crystal & symmetry & system & theory & result \\
\hline
CoNiPt$_2$ & No. 65 & Fe atom occupying a Co lattice site (Fe$_\text{Co}$), 12.5% Fe doping & DFT-PBEsol & unit-cell edge length a 5.341 Å; unit-cell edge length b 14.50 Å; lattice parameter c 2.672 Å; mean dopant-site bond length (CN = 12) 2.642 Å; volumetric strain based on volume per atom 0.213 % \\
As$_2$Ga$_2$InSb & No. 8 & ε$_{biaxial}$ = -1%, strain plane (001) in the ordered-cell basis & DFT-PBEsol & unit-cell edge length a 7.295 Å; unit-cell edge length b 12.54 Å; lattice parameter c 4.149 Å \\
C$_2$Zr$_3$ & No. 167 & - & DFT-r2SCAN & unit-cell edge length a 5.748 Å; lattice parameter c 16.23 Å; density ρ 6.385 g/cm³; mean nearest-neighbor separation 2.320 Å; smallest interatomic separation 2.320 Å \\
Mg2STe & P3m1 & - & DFT-PBEsol & unit-cell edge length a 4.293 Å; lattice parameter c 13.80 Å; density ρ 3.141 g/cm³; mean nearest-neighbor separation 2.553 Å; smallest interatomic separation 2.432 Å \\